DFT results

SevenNet-l3i5 (machine-learned potential) run on Mg₅O₆Zn [P2/m], ε_[001] = -3.6%, uniaxial finished: V/N = 9.5 Å³/atom